When orthorhombic Cd3ZnS2Te2 (Pmm2, no. 25) is calculated with PBEsol+D3(BJ) (remark: doubtful: it includes the strain energy of another functional's geometry), the E_form is -0.43 eV/atom. We ran DFT (PBEsol) on HfPdCu4 (F-43m) and found that its E_form is -0.34 eV/atom. When orthorhombic BaCu2Si (Pmmn, no. 59) is calculated with HSE06 hybrid DFT, the E_form is -0.28 eV/atom. When Sn2PbSi5 (Cmm2) is calculated with DFT (PBEsol), the E_form is 0.23 eV/atom. When CsLiZrF6 (P312) is calculated with RPA@r²SCAN, the E_form is -3.56 eV/atom. We ran WC on SrLaSi2 (Pmc21) (remark: doubtful: it includes the strain energy of another functional's geometry) and found that its E_form is -0.61 eV/atom. When tetragonal CaZn2SSe2 (I-4m2, no. 119) is calculated with PET-OMAD-S (machine-learned potential), the E_form is -1.00 eV/atom. We ran DFT (PBEsol) on trigonal Mg3Pd4In2 (P-3m1, no. 164) and found that its E_form is -0.61 eV/atom. We ran HSE06 hybrid DFT on Ta2NbV3 (R-3m) and found that its E_form is -0.10 eV/atom. We ran r2SCAN meta-GGA on tetragonal Y2CuAl (P4/mmm, no. 123) and found that its E_form is -0.35 eV/atom. We ran r2SCAN meta-GGA on rhombohedral CaIn4Sb2 (R-3m, no. 166) and found that its E_form is -0.18 eV/atom. We ran DFT-LDA on Cr4PdGaS8 (F-43m) (remark: doubtful: it includes the strain energy of another functional's geometry) and found that its E_form is -0.64 eV/atom. When Ca3YLu2Rh6 (Cmmm) is calculated with DFT (PBEsol), the E_form is -0.59 eV/atom. When cubic IrSi2 (Fm-3m, no. 225) is calculated with DFT-LDA, the E_form is -0.56 eV/atom. When Pt3STeSe4 (P1) is calculated with rVV10, the E_form is -0.36 eV/atom. When BaSrPd2Ga2Sn4 (Amm2) is calculated with DFT (PBEsol), the E_form is -0.66 eV/atom. When monoclinic CdZnAl2In2O8 (Cm, no. 8) is calculated with SevenNet-l3i5 (machine-learned potential), the E_form is -1.86 eV/atom. When trigonal HgCd5S3Se3 (P3m1, no. 156) is calculated with WC, the E_form is -0.54 eV/atom. When orthorhombic BeHg2Se2Te (Imm2, no. 44) is calculated with DFT-LDA (remark: doubtful: it includes the strain energy of another functional's geometry), the E_form is -0.32 eV/atom. When hexagonal Nb4AlSiN2 (P-6m2, no. 187) is calculated with DFT-LDA (remark: doubtful: it includes the strain energy of another functional's geometry), the E_form is -1.03 eV/atom. We ran DFT-LDA on rhombohedral ordered In1.5Ga0.5Te3 (R3, no. 146) (remark: doubtful: it includes the strain energy of another functional's geometry) and found that its E_form is -0.16 eV/atom. We ran HSE06 hybrid DFT on orthorhombic W2CoCu (Pmm2, no. 25) and found that its E_form is 0.52 eV/atom. We ran WC on WTi2C2Si (P63/mmc) and found that its E_form is -0.64 eV/atom. When rhombohedral AlB4N4P (R3m, no. 160) is calculated with PET-MAD-S 1.6 (machine-learned potential), the E_form is -0.79 eV/atom.